Calculated properties

We ran r²SCAN+rVV10 on v_Si⁰ in indium disilicate [No. 12] (supercell size: 33 atoms) and found that its net spin moment of the cell is 4 μB and its largest spin moment on one atom is 0.880 μB.
We ran PBEsol on F_O (site 2 of 3) in lithium chromate(V) [No. 31] (12.5% F doping) and found that its net spin moment of the cell is 3 μB and its largest spin moment on one atom is 1.716 μB.
We ran PBE on Ba substituting for La in LaNbO4 [I41/a] (1 in 4) and found that its net spin moment of the cell is 1 μB and its largest spin moment on one atom is 0.083 μB.
We ran PBE on v_Ca⁰ in calcium orthoplumbate [No. 55] (supercell size: 28 atoms) and found that its net spin moment of the cell is 2 μB and its largest spin moment on one atom is 0.224 μB.
We ran PBE on v_F⁰ (site 2 of 4) in aluminium fluoride [No. 63] (supercell size: 24 atoms) and found that its net spin moment of the cell is 1 μB and its largest spin moment on one atom is 0.097 μB.
We ran PBE+D3(BJ) on Hg_In (next to 1 In and 3 Se) in In2SeS [No. 187] (6.25% Hg doping) (remark: doubtful) and found that its net spin moment of the cell is 0.160 μB and its largest spin moment on one atom is 0.008 μB.
When Ni_Cu in chalcopyrite copper gallium selenide [No. 122] (1 out of 8) is calculated with PBE, the net spin moment of the cell is 1.074 μB and the largest spin moment on one atom is 0.705 μB.
We ran PBE+D3(BJ) on Fe_Ga (site 6 of 8) in Ga4Se3S [No. 156] (1 out of 24) and found that its net spin moment of the cell is 3 μB and its largest spin moment on one atom is 2.670 μB.
We ran LDA on Si_B (site 4 of 4) in ScB3N4 [No. 44] (8.33% Si doping) (remark: doubtful) and found that its net spin moment of the cell is 0.000 μB and its largest spin moment on one atom is 0.000 μB.
We ran PBE on Zr substituting for Sc in YScTa2O8 [P2] (1 in 4) and found that its net spin moment of the cell is 0.999 μB and its largest spin moment on one atom is 0.098 μB.
We ran LDA on v_Sn⁰ (next to 3 S and 3 Se) in Sn4S5Se3 [No. 160] (supercell size: 24 atoms) (remark: doubtful: the moment doesn't fit the electron count, so bands are partly filled on this k-mesh) and found that its net spin moment of the cell is 1.765 μB and its largest spin moment on one atom is 0.193 μB.
We ran PBE+D3(BJ) on v_Si⁰ in willemite-II silicon nitride (supercell size: 28 atoms) and found that its net spin moment of the cell is 4 μB and its largest spin moment on one atom is 0.615 μB.
When F_S in WMoS2Se2 [No. 187] (1 out of 8) is calculated with PBE+D3(BJ), the net spin moment of the cell is 1 μB and the largest spin moment on one atom is 0.224 μB.
We ran HSE06 on In substituting for Zn (site 3 of 5) in CdZn5S6 [P3m1] (1 in 15) (remark: doubtful) and found that its net spin moment of the cell is 0.500 μB and its largest spin moment on one atom is 0.179 μB.
We ran r²SCAN on v_As⁰ (site 1 of 2) in MgSiAs2O8 [No. 38] (supercell size: 24 atoms) and found that its net spin moment of the cell is 3.001 μB and its largest spin moment on one atom is 0.805 μB.
We ran LDA on W_Se⁰ (site 2 of 2) in W3S4Se2 [No. 8] (supercell size: 27 atoms) and found that its net spin moment of the cell is 2 μB and its largest spin moment on one atom is 1.147 μB.
When Sb_Pt in SnPtS4 [No. 164] (1 out of 4) is calculated with HSE06 (remark: doubtful), the net spin moment of the cell is 0.993 μB.
We ran PBE on F substituting for O (site 1 of 4) in Li2SrNb2O7 [Cmcm] (1 in 14) (remark: doubtful) and found that its net spin moment of the cell is 0.250 μB and its largest spin moment on one atom is 0.140 μB.
We ran WC on v_O⁰ (next to 2 Zr) in Ba2ZrTiO6 [No. 99] (supercell size: 30 atoms) (remark: doubtful) and found that its net spin moment of the cell is 0.366 μB and its largest spin moment on one atom is 0.097 μB.
When S_Li⁰ in LiPS3 [No. 12] (supercell size: 30 atoms) is calculated with PBE (remark: doubtful: the moment doesn't fit the electron count, so bands are partly filled on this k-mesh), the net spin moment of the cell is 0.543 μB and the largest spin moment on one atom is 0.027 μB.
We ran PBEsol on N_O in ilmenite-type magnesium metatitanate (4.17% N doping) and found that its net spin moment of the cell is 0.999 μB and its largest spin moment on one atom is 0.500 μB.
We ran PBEsol on Zn substituting for Mg in MgMnO3 [R-3] (1 in 8) and found that its net spin moment of the cell is 0.000 μB and its largest spin moment on one atom is 2.367 μB.
We ran PBE on N substituting for O (site 3 of 3) in Ta2O5 [Pmmn] (5% N) and found that its net spin moment of the cell is 1.009 μB and its largest spin moment on one atom is 0.464 μB.
We ran HSE06 on v_P⁰ in Al5PAs4 [No. 160] (supercell size: 40 atoms) (remark: doubtful) and found that its net spin moment of the cell is 0.500 μB and its largest spin moment on one atom is 0.036 μB.